Calculated properties

| formula | system | theory | remark | shortest Cu-H bond distance [Å] | maximum Cu–H bond length [Å] | smallest bond length d(Cu–Cu) [Å] | largest bond length d(Cu–Cu) [Å] |
|---|---|---|---|---|---|---|---|
| clean Cu(111) | surface Cu atom (bonded to 2 H and 9 Cu; 0.1 Å above the adsorbate-free surface's top heavy atom; one of 2 alike) beside reacted H2 (split into 2 × H (on Cu)), coverage 1.14 per nm² | r2SCAN+rVV10 | other products may be lower | 1.80 | 1.83 | 2.45 | 2.60 |